DFT results

Q: What does r2SCAN+U give for Ce2I3Br2 (C2/m)?
A: The electric field gradient Vzz at Br is -7.51 ×10²¹ V/m², the asymmetry parameter of the electric field gradient at Br is 0.70, the absolute value of eQV_zz/h at the bromine nucleus is 56.1 MHz and the highest Br NQR frequency is 30.2 MHz.

Q: What does r2SCAN meta-GGA give for Sc3IrZn2 (Cmmm)?
A: The electric field gradient Vzz at Ir is 7.16 ×10²¹ V/m², the asymmetry parameter of the electric field gradient at Ir is 0.77, the absolute value of eQV_zz/h at the iridium nucleus is 141 MHz and the highest Ir NQR frequency is 77.4 MHz.

Task: estimate the r2SCAN+U result for Ba3NiO4 (R-3).
Answer: electric field gradient Vzz at Ba -10.4 ×10²¹ V/m², asymmetry parameter of the electric field gradient at Ba 0.94, absolute value of eQV_zz/h at the barium nucleus 59.3 MHz, highest Ba NQR frequency 33.7 MHz, electric field gradient Vzz at Ni -5.79 ×10²¹ V/m² and asymmetry parameter of the electric field gradient at Ni 0.00

Q: What does r2SCAN meta-GGA give for Ce2Pt2In (P4/mbm)?
A: The electric field gradient Vzz at Pt is 31.6 ×10²¹ V/m² and the asymmetry parameter of the electric field gradient at Pt is 0.47.

Q: What does r2SCAN+rVV10 give for Rb2OsBr4Cl2 (C2/m)?
A: The electric field gradient Vzz at Os is 23.0 ×10²¹ V/m² and the asymmetry parameter of the electric field gradient at Os is 0.22.

Q: What does r2SCAN meta-GGA give for Hf2Au2Zn15 (R-3m)?
A: The electric field gradient Vzz at Hf is -2.21 ×10²¹ V/m², the absolute value of eQV_zz/h at the hafnium nucleus is 180 MHz, the highest Hf NQR frequency is 38.7 MHz, the electric field gradient Vzz at Au is -3.82 ×10²¹ V/m² and the asymmetry parameter of the electric field gradient at Au is 0.00.

Task: estimate the r2SCAN meta-GGA result for VIrSi (P-6m2).
Answer: electric field gradient Vzz at Ir 13.3 ×10²¹ V/m² and asymmetry parameter of the electric field gradient at Ir 0.00

Q: What does r2SCAN meta-GGA give for Ba5Pt2In (Immm)?
A: The electric field gradient Vzz at Pt is -4.22 ×10²¹ V/m² and the asymmetry parameter of the electric field gradient at Pt is 0.54.

Task: estimate the r2SCAN+rVV10 result for NaBaAuSnS4 (I-4).
Answer: electric field gradient Vzz at Au 31.1 ×10²¹ V/m², asymmetry parameter of the electric field gradient at Au 0.00, absolute value of eQV_zz/h at the gold nucleus 411 MHz and highest Au NQR frequency 206 MHz

Task: estimate the r2SCAN meta-GGA result for BaSrAg (I4mm).
Answer: electric field gradient Vzz at Ba -4.03 ×10²¹ V/m², asymmetry parameter of the electric field gradient at Ba 0.00, absolute value of eQV_zz/h at the barium nucleus 23.0 MHz, highest Ba NQR frequency 11.5 MHz, electric field gradient Vzz at Sr 1.09 ×10²¹ V/m² and asymmetry parameter of the electric field gradient at Sr 0.00

Q: What does r2SCAN meta-GGA give for MgRhIr2 (Imm2)?
A: The electric field gradient Vzz at Rh is 2.74 ×10²¹ V/m² and the asymmetry parameter of the electric field gradient at Rh is 0.96.

Q: What does r2SCAN meta-GGA give for La3Au2Zn4 (C2/m)?
A: The electric field gradient Vzz at Au is 42.2 ×10²¹ V/m², the asymmetry parameter of the electric field gradient at Au is 0.05, the absolute value of eQV_zz/h at the gold nucleus is 558 MHz and the highest Au NQR frequency is 279 MHz.

Task: estimate the r2SCAN+rVV10 result for AuVO4 (Cc).
Answer: electric field gradient Vzz at Au -9.87 ×10²¹ V/m², asymmetry parameter of the electric field gradient at Au 0.77, absolute value of eQV_zz/h at the gold nucleus 131 MHz and highest Au NQR frequency 71.4 MHz

Task: estimate the r2SCAN meta-GGA result for La4Pt2Au5 (P2/m).
Answer: electric field gradient Vzz at Pt 35.5 ×10²¹ V/m² and asymmetry parameter of the electric field gradient at Pt 0.67

Q: What does r2SCAN meta-GGA give for CoPt (Pmma)?
A: The electric field gradient Vzz at Co is 0.23 ×10²¹ V/m², the asymmetry parameter of the electric field gradient at Co is 0.57, the absolute value of eQV_zz/h at the cobalt nucleus is 2.38 MHz, the highest Co NQR frequency is 0.492 MHz, the electric field gradient Vzz at Pt is -4.12 ×10²¹ V/m² and the asymmetry parameter of the electric field gradient at Pt is 0.94.

Q: What does r2SCAN meta-GGA give for Ca5Pd2Au (I4/mcm)?
A: The electric field gradient Vzz at Au is -13.7 ×10²¹ V/m² and the asymmetry parameter of the electric field gradient at Au is 0.00.